DFT results

bare Co(0001) surface, reaction Mo(PhEt)2 → C16H19Mo* + H* (by C-H scission; Mo(PhEt)2 = bis(ethylbenzene)molybdenum), cell footprint 1.47 nm², gas pressure set to 10 Pa / transition-state theory on optB88-vdW//r2SCAN+rVV10 (remark: r2SCAN+rVV10 missed its lab check on sticking probabilities; a higher saddle may lie on the way; a lower path may exist; a structure isn't fully relaxed; the adsorbed molecule has a nearly broken bond; with estimated vibrations) / log10 of the net turnover frequency in s⁻¹ at 150 °C, neglecting competing reactions 4.2 / log10 of the net turnover frequency in s⁻¹ at 250 °C, neglecting competing reactions 4.1 / log10 of the net turnover frequency in s⁻¹ at 350 °C, neglecting competing reactions 4.1 / log10 of the net turnover frequency in s⁻¹ at 450 °C, neglecting competing reactions 4.0